Simulation summary

monoclinic Mo<sub>2</sub>ZrO<sub>8</sub> (C2/c, #15), [010] axis strained uniaxially by -0.8%
functional: DFT-PBEsol
static relative permittivity: 13.9

HfTa2Al4 (I4/mmm)
functional: DFT-PBEsol
elastic tensor component C<sub>44</sub>: 89.86 GPa
polycrystalline Poisson's ratio ν (Hill average): 0.234
longitudinal sound velocity v<sub>l</sub> (polycrystalline): 5.473 km s⁻¹
polycrystalline transverse sound velocity: 3.225 km s⁻¹
Debye temperature from elastic wave velocities: 413.3 K

tetragonal In<sub>4</sub>CuPd (I422, #97)
functional: DFT-r2SCAN
electrical resistivity at 300 K: 11.8 uOhm cm

tetragonal Zn<sub>2</sub>CdMg (I-4m2, #119)
functional: DFT-PBEsol
directionally averaged resistivity–mean free path product: 7.919 10⁻¹⁶ Ω m²
resistivity–mean free path product in the basal plane: 7.885 10⁻¹⁶ Ω m²
ρ<sub>0</sub> × λ (∥ c): 7.987 10⁻¹⁶ Ω m²
polycrystalline Poisson's ratio ν (Hill average): 0.417
longitudinal sound velocity v<sub>l</sub> (polycrystalline): 3.450 km s⁻¹
polycrystalline transverse sound velocity: 1.302 km s⁻¹

cubic Au<sub>7</sub>V (Fm-3m, #225)
functional: DFT-PBEsol
mean density of states in a window of roughly ±0.2 eV centred on E<sub>F</sub>: 0.711 states/eV per atom
spin polarization near the Fermi level: 45.44 %
largest local spin magnetic moment μ<sub>spin</sub>: 2.656 μB

cubic WCs<sub>2</sub>Br<sub>6</sub> (Fm-3m, #225)
functional: DFT-PBEsol
longitudinal sound velocity v<sub>l</sub> (polycrystalline): 2.025 km s⁻¹
polycrystalline transverse sound velocity: 1.130 km s⁻¹
Debye temperature from elastic wave velocities: 117.2 K

tetragonal CoV<sub>2</sub> (I4/mcm, #140)
functional: vdW-DF-cx
remark: without LO-TO splitting
highest Γ-point phonon frequency: 400 cm^-1

Ir2PtCuAl4 (C222)
functional: DFT (LDA)
mean density of states in a window of roughly ±0.2 eV centred on E<sub>F</sub>: 0.302 states/eV per atom

tetragonal CoZn<sub>3</sub>N (P4/mmm, #123)
functional: MACE-MPA-0 (machine-learned potential)
remark: doubtful: the cell and its end members may not have kept one structure
formation energy referenced to the Pm-3m phases of Co<sub>4</sub>N and Zn<sub>4</sub>N: -13.74 meV per atom

NiAs-type ScTe (P63/mmc)
functional: DFT-PBEsol
formation energy from the elements: -1.22 eV/atom

RbKLi2Se2 (P4mm), on the lattice of RbKLi2S2
functional: DFT-r2SCAN
average nearest-neighbor distance: 2.796 Å
mean distance between the selenium site and the 4 closest atoms: 2.558 Å

Sc2Te (I4/mmm), +3% biaxial strain in the (001) plane, other dimensions held
functional: DFT-r2SCAN
lowest ω<sub>opt</sub>(Γ) (< 0 if imaginary): 82.99 cm^-1

hexagonal Au<sub>5</sub>Sr (P6/mmm, #191), using the SrPt<sub>5</sub> cell parameters
functional: SCAN
calculated band gap: 0.00 eV

hexagonal MoCaN<sub>2</sub> (P6<sub>3</sub>/mmc, #194)
functional: PET-MAD-S 1.6 (machine-learned potential)
formation energy from the elements: -1.10 eV/atom

monoclinic TiZrGe<sub>2</sub>Si<sub>2</sub> (C2, #5)
functional: DFT-r2SCAN
mean density of states in a window of roughly ±0.2 eV centred on E<sub>F</sub>: 0.335 states/eV per atom
Drude plasma energy ħω_p averaged over directions: 5.313 eV
directionally averaged resistivity–mean free path product: 12.97 10⁻¹⁶ Ω m²

orthorhombic Ta<sub>3</sub>TiSi<sub>2</sub> (Fmm2, #42), (001) plane strained biaxially by +1.5%, remaining dimensions unchanged
functional: DFT-HSE06
mean density of states in a window of roughly ±0.2 eV centred on E<sub>F</sub>: 0.447 states/eV per atom
energy difference ΔE with respect to the unstrained lattice: 11.03 meV per atom
mean in-plane stress σ<sub>∥</sub> (positive = tensile): 7.173 GPa